Calculated properties

[r2SCAN + T-matrix] monoclinic hafnium oxide, C-on-Hf substitution (CHf), neutral, C relaxed off the site, like an interstitial beside a vacancy (remark: not checked against measurements; the host's anharmonic force constants fit less well than usual): lowest resonant phonon-scattering frequency (sharp or broad, from the scattering phase shifts) = 4.5 THz
[HSE06 (partly with r2SCAN force constants) + T-matrix] 4H-silicon carbide, La-on-Si substitution (LaSi), 4H polytype, quasi-cubic (k) Si site, neutral, 1 unpaired electron (remark: not checked against measurements; leaves out scattering by the defect's spin or reorientation; from a small supercell, whose images affect the defect strongly; the force constants are rough): lowest resonant phonon-scattering frequency (sharp or broad, from the scattering phase shifts) = 2.2 THz
[PBEsol (partly with r2SCAN force constants) + T-matrix] aluminum nitride, Li-on-Al substitution (LiAl), neutral, 2 unpaired electrons (remark: not checked against measurements; leaves out scattering by the defect's spin or reorientation; the change in the bonds probably reaches beyond the atoms calculated; rough, as its electronic state depends on the k-points; sensitive to a small gap between the defect's levels): lowest resonant phonon-scattering frequency (sharp or broad, from the scattering phase shifts) = 5.8 THz
[r2SCAN + T-matrix] rutile GeO2 (P42/mnm), Sn on Ge's site, neutral (remark: not checked against measurements): lowest resonant phonon-scattering frequency (sharp or broad, from the scattering phase shifts) = 4.3 THz
[r2SCAN + T-matrix] sapphire (alumina), H interstitial (H_i), charge -1 (remark: not checked against measurements; the defect's scattering is probably a little low; a charged defect's resonance can depend on the cell's size): lowest resonant phonon-scattering frequency (sharp or broad, from the scattering phase shifts) = 6.7 THz
[PBEsol (partly with r2SCAN force constants) + T-matrix] rhombohedral indium gallium zinc oxide (#160), Al-on-In substitution (AlIn), ordered model, neutral (remark: not checked against measurements; the real, disordered material conducts heat much less well): lowest resonant phonon-scattering frequency (sharp or broad, from the scattering phase shifts) = 4.0 THz
[r2SCAN + T-matrix] diamond (carbon), Pd at a substitutional site (PdC), charge +2 (remark: not checked against measurements): lowest resonant phonon-scattering frequency (sharp or broad, from the scattering phase shifts) = 5.8 THz
[PBEsol (partly with r2SCAN force constants) + T-matrix] bixbyite In2O3 (Ia-3), Ge on In's site, S6-symmetric In site, charge +1 (remark: not checked against measurements; the defect's scattering is probably a little low; a charged defect's resonance can depend on the cell's size): lowest resonant phonon-scattering frequency (sharp or broad, from the scattering phase shifts) = 3.8 THz